Calculated properties

| formula | case | functional | remark | result |
|---|---|---|---|---|
| amorphous HfO2 with 6.7 × 10¹⁴ F atoms/cm² | reaction Mo(CO)6 → Mo(CO)5* + CO, surface cell area 1.19 nm², p = 10 Pa | transition-state theory on ωB97M-V//r²SCAN+rVV10 | r2SCAN+rVV10 missed its lab check on sticking probabilities; includes a rearrangement of the surface; one patch of a glass that a learned potential made; the slab has a lower form | base-10 logarithm of the per-site net rate in s⁻¹ at 150 °C, assuming no competing reactions -7.9; base-10 logarithm of the per-site net rate in s⁻¹ at 250 °C, assuming no competing reactions -6.6; base-10 logarithm of the per-site net rate in s⁻¹ at 350 °C, assuming no competing reactions -5.6; base-10 logarithm of the per-site net rate in s⁻¹ at 450 °C, assuming no competing reactions -4.9 |
| bare TiN(100) slab | dicarbonyl(cyclopentadienyl)(ethyl)ruthenium adsorbed, simulation cell cross-section 1.16 nm² | optB88-vdW//r²SCAN+rVV10 | not checked against measurements | adsorption energy of the intact molecule, negative when bound -1.52 eV |
| bare tungsten(110) | reaction SiH2(NEt2)2 → SiH(NEt2)2* + H* (SiH2(NEt2)2 = bis(diethylamino)silane) at a full inhibitor layer of butanethiol (bound by BuSH → C4H9S* + ½ H2; 6.1 per nm²), less one molecule per cell,, simulation cell cross-section 1.48 nm² | r²SCAN+rVV10 | not checked against measurements; the inhibitors move aside, over an unknown barrier; the reference layer relaxed to a lower form; the top may be a constrained point on the way into the layer | transition-state energy relative to the separated reactants 2.59 eV; shift of the transition-state energy by the inhibitor, inhibited less uninhibited surface, each at its best site 6.54 eV |
| amorphous SiO2 surface bearing 4.1 OH groups per nm² | bis(ethylcyclopentadienyl)ruthenium adsorbed on a full inhibitor layer of (dimethylamino)dimethyl(3,3,3-trifluoropropyl)silane (bound by SiMe2(C2H4CF3)(NMe2) + H* → SiC5H10F3* + C2H7N; 2.1 per nm²), less one molecule per cell,, surface cell area 1.45 nm², p = 10 Pa | transition-state theory on ωB97M-V//r²SCAN+rVV10 | not checked against measurements; one patch of a glass that a learned potential made; the slab has a lower form; with estimated vibrations | lg θ_eq for molecular adsorption at 250 °C, with no reactions considered -2.8 |
| (0001) face of ruthenium with atomic oxygen adsorbed in one of every four hcp hollows (2×2 periodicity) | reaction HfCp(NMe2)3 → Hf(NMe2)3* + C5H5* (HfCp(NMe2)3 = (cyclopentadienyl)tris(dimethylamido)hafnium), simulation cell cross-section 1.01 nm² | r²SCAN+rVV10 | this method missed its lab check on barriers; from a constrained structure, not a true saddle | transition-state energy relative to the separated reactants -1.77 eV |
| bare copper(111) | trichloro(cyclopentadienyl)hafnium adsorbed on a full inhibitor layer of acetic acid (bound by AcOH → C2H3O2* + ½ H2; 6.7 per nm²), simulation cell cross-section 1.48 nm² | r²SCAN+rVV10 | - | shortest distance from the molecule's Cl to an inhibitor's H 2.97 Å; z-position of the precursor Hf relative to the top heavy atom of the undisturbed layer 3.9 Å; net Bader charge of the adsorbed molecule 0.01 e |